BaNi4InO7 (F-43m, #216), FM configuration / DFT (PBEsol) / total magnetic moment per atom 0.69 Bohr magnetons per atom
CaCePd2As2 (Pmma, #51) / DFT (PBEsol) / total magnetic moment per atom 0.02 Bohr magnetons per atom
Heusler FeCo2Ge (Fm-3m, #225), (110) biaxial strain, ε_∥ = -3%, ε_⊥ = 0 / SOGGA / total magnetic moment per atom 1.28 Bohr magnetons per atom; vs lab value: unstrained FeCo2Ge (Fm-3m): saturation moment per atom 1.39 μB (at 4.2 or 5 K)
Ti2Pd5Cu (I4/mmm, #139), same cell size and shape as Mn2Pd5Cu / GAM / total magnetic moment per atom 0.16 Bohr magnetons per atom
Ti2CoAu (P4/mmm, #123) / PBEsol+SOC / total magnetic moment per atom 0.17 Bohr magnetons per atom
PtNi7 (P-6m2, #187), +1.2% biaxial strain parallel to (0001) / DFT (PBEsol) / total magnetic moment per atom 0.60 Bohr magnetons per atom
Fe4Ir2GaGe (P-4m2) / MVS / total magnetic moment per atom 1.49 Bohr magnetons per atom
IrCo2 (P-3m1), +1.6% biaxial strain in the (0001) plane / DFT (PBEsol) / total magnetic moment per atom 0.00 Bohr magnetons per atom
Mn4GaC2As (P-6m2, #187), spin-polarized, FM / r2SCAN meta-GGA / total magnetic moment per atom 1.17 Bohr magnetons per atom
LaNiO6Br (P312, #149), moments aligned ↑↑↓ / DFT (PBEsol) / total magnetic moment per atom 0.07 Bohr magnetons per atom
NiCoPd3Al (P-6m2, #187) / r2SCAN meta-GGA / total magnetic moment per atom 0.47 Bohr magnetons per atom
BaVF6 (R-3, #148) / DFT (PBEsol) / total magnetic moment per atom 0.12 Bohr magnetons per atom
ScCoF6 (R-3, #148), same cell size and shape as TlCoF6 / DFT-LDA / total magnetic moment per atom 0.50 Bohr magnetons per atom
Cu2MnCl4 (I-4, #82) / TASK / total magnetic moment per atom 0.71 Bohr magnetons per atom
Hf2TaMn3 (R-3m, #166) / SCAN / total magnetic moment per atom 0.70 Bohr magnetons per atom
MnRu2Ga (R-3m), +1.5% biaxial strain in the (10-10) plane / HSE12s / total magnetic moment per atom 0.00 Bohr magnetons per atom
Mn3N (P6322, #182), -0.8% biaxial strain parallel to (10-10) / DFT (PBEsol) / total magnetic moment per atom 0.62 Bohr magnetons per atom
MnMoP2 (P63/mmc) / HSE06 hybrid DFT / total magnetic moment per atom 0.80 Bohr magnetons per atom
NaRhF6 (R-3, #148), +0.5% biaxial strain parallel to (0001) / HSE06 hybrid DFT / total magnetic moment per atom 0.25 Bohr magnetons per atom
YMn2Ni3 (P6/mmm, #191) / DFT (PBE) / total magnetic moment per atom 1.35 Bohr magnetons per atom
Cs2Li2RhO4 (Immm, #71) / mTASK / total magnetic moment per atom 0.11 Bohr magnetons per atom
Mo3VS8 (P-6m2, #187), P = 3 GPa / HSE06+D3(BJ) / total magnetic moment per atom 0.08 Bohr magnetons per atom
Mo4Cr3WMn4Al4 (P-43m, #215) / DFT (PBEsol) / total magnetic moment per atom 0.49 Bohr magnetons per atom
V5MoFe4 (P4/mmm, #123) / r2SCAN meta-GGA (remark: doubtful) / total magnetic moment per atom 0.29 Bohr magnetons per atom
NbW2Co4 (I4mm) / WC / total magnetic moment per atom 0.70 Bohr magnetons per atom
K3MnCl5 (I4/mcm, #140), ferromagnetic (101) planes stacked antiferromagnetically / DFT (PBEsol) / total magnetic moment per atom 0.00 Bohr magnetons per atom
MnPd8 (I4/mmm, #139), ferromagnetic (110) planes stacked antiferromagnetically / HSE12s / total magnetic moment per atom 0.00 Bohr magnetons per atom
GdTlSe2 (R-3m, #166) / PBEsol+SOC / total magnetic moment per atom 1.74 Bohr magnetons per atom
UNI (P4/nmm, #129) / rev-vdW-DF2+SOC / total magnetic moment per atom 0.54 Bohr magnetons per atom
CoCu6 (R-3, #148) / DFT (PBEsol) / total magnetic moment per atom 0.19 Bohr magnetons per atom
CoNiPd2 (P-6m2) / SOGGA / total magnetic moment per atom 0.82 Bohr magnetons per atom
Ca2MnO3 (Immm, #71), under uniaxial strain of +2.4% in the [010] direction / WC / total magnetic moment per atom 0.00 Bohr magnetons per atom